Computed values

We ran HSE06 on RbLaIn₂Cl₆ (space group R3, no. 146) and found that its effective mass of electrons is 1.05 mₑ. When CuAg (space group P6̄m2, no. 187) is calculated with vdW-DF3-opt1, the V/N is 14.4 Å3/atom. We ran PBEsol on La₂Se₃S (space group Imm2, no. 44) and found that its arithmetic mean of the Voigt and Reuss shear moduli is 21.40 GPa, its polycrystalline Young's modulus (Hill) is 55.86 GPa, its highest Gamma-point phonon wavenumber of the calculated cell is 394.2 cm-1, its mixing energy relative to LaSe₂ and LaS₂ in the Immm structure is 27.85 meV per atom, its Poisson's ratio νH in the Hill approximation is 0.305 and its vL (polycrystal) is 3.739 km/s. When SrAuCuSi₂ (space group I4̄m2, no. 119) (+1.6% [001] uniaxial strain) is calculated with PET-OMAD-S (machine-learned potential) (remark: without LO-TO splitting), the top zone-centre optical mode is 348 cm-1. When ScBi₂O₄Br (space group P4/mmm, no. 123) is calculated with PBE0-1/3+SOC, the calculated electronic band gap is 3.56 eV. When C (space group R3̄m, no. 166) (+3.6% [0001] uniaxial strain) is calculated with SCAN+rVV10, the strain energy Es is 1.063 meV per atom and the applied uniaxial stress (σ > 0 for tension) is 1.192 GPa. We ran r2SCAN+SOC on InScAl₆N₈ (space group P3m1, no. 156) and found that its hole effective mass (harmonic mean over directions) is 0.860 mₑ. We ran WC on Si₅C₃Ge₂ (space group I4̄m2, no. 119) and found that its V/N is 14.1 Å3/atom. When MnPbF₆ (space group P1̄, no. 2) (cell parameters taken from MnSnF₆) is calculated with PBEsol, the magnetization M is 0.00 μ_B/atom. When ScSbSe (space group P4/nmm, no. 129) is calculated with SevenNet-0 (machine-learned potential), the enthalpy of formation is -1.13 eV per atom. When MnSi₂ (space group P4/mmm, no. 123) is calculated with LDA, the enthalpy of formation is -0.42 eV per atom. When LaBiAl2O6 (space group Imm2) (-1.5% uniaxial strain along [100]) is calculated with SevenNet-0 (machine-learned potential), the min. optical phonon freq. at Γ (imag. as negative) is -28.92 cm-1. We ran HSE06 on Zr₂N (space group I4₁/amd, no. 141) (under biaxial strain of +4.5% in the (001) plane) and found that its calculated electronic band gap is 0.00 eV. We ran PBEsol on Sr₂CaGaN₃ (space group P4/mmm, no. 123) (remark: without LO-TO splitting) and found that its top zone-centre optical mode is 808 cm-1. We ran r2SCAN+D3(BJ) on HfTi₂S₆ (space group P3̄1m, no. 162) (under biaxial strain of -1.5% in the (0001) plane) and found that its min. optical phonon freq. at Γ (imag. as negative) is 74.20 cm-1. We ran r²SCAN on Hf₂VMo₂ (space group R3̄m, no. 166) and found that its DOS near EF (about ±0.2 eV) is 1.016 states/eV per atom. We ran r²SCAN on NbIrCu4 (space group F-43m) and found that its direction-averaged resistivity scaling figure of merit (ρ0λ) is 51.14 10⁻¹⁶ Ω m². We ran LDA on TeSO₆ (space group R3̄, no. 148) and found that its effective mass of electrons is 0.52 mₑ. We ran HSE06 on Rb2KTlI4 (space group P2/m) (+1.2% uniaxial strain along [100]) and found that its calculated electronic band gap is 4.28 eV. When Ti₄CuZn (space group P4/mmm, no. 123) is calculated with HSE03, the DOS near EF (about ±0.4 eV) is 0.599 states/eV per atom. When MgCd₅S₂Te₄ (space group P3m1, no. 156) (at 3 GPa) is calculated with PET-OMAD-S (machine-learned potential) (remark: without LO-TO splitting), the top zone-centre optical mode is 378 cm-1. We ran HSE06 on CaSnO₃ (space group R3̄, no. 148) (-3% [112̄0] uniaxial strain) and found that its calculated smallest direct gap is 5.153 eV, its strain energy Es is 6.499 meV per atom and its applied uniaxial stress (σ > 0 for tension) is -5.011 GPa. When PtPdSe₄ (space group P2₁/c, no. 14) (+4.5% (001) biaxial strain, out-of-plane dimension fixed) is calculated with rVV10, the strain energy Es is 48.66 meV per atom and the mean biaxial stress (tension positive) is 6.747 GPa. When K2PtTe2 (space group Cmc21) is calculated with LDA, the effective mass of electrons is 0.47 mₑ. When HfMoSe2Te2 (space group P3m1) is calculated with LDA, the DOS near EF (about ±0.2 eV) is 0.337 states/eV per atom. When NbRuPt₂ (space group P4/mmm, no. 123) is calculated with r²SCAN, the (ρλ)_ab is 12.90 10⁻¹⁶ Ω m² and the (ρλ)_c is 7.685 10⁻¹⁶ Ω m². When Ga₂Se₅ (space group C2/m, no. 12) is calculated with r2SCAN+D3(BJ), the effective mass of electrons is 0.23 mₑ. When Co₂Mn₃O₈ (space group P6₃mc, no. 186) is calculated with r²SCAN (remark: not the ground state; doubtful: the cell isn't fully relaxed), the magnetization M is 1.15 μ_B/atom. When MnAuNi (space group I4mm, no. 107) is calculated with BLYP (remark: not the ground state), the V/N is 15.2 Å3/atom. When Cd₄S₃Te (space group P4̄m2, no. 115) is calculated with PET-OMat-S (machine-learned potential), the K0 is 48 GPa. We ran r2SCAN+SOC on Cu₂HgPbTe₄ (space group I4̄2m, no. 121) and found that its V/N is 31.0 Å3/atom. We ran HSE06 on MnRh₂In (space group R3̄m, no. 166) and found that its magnetization M is 0.00 μ_B/atom.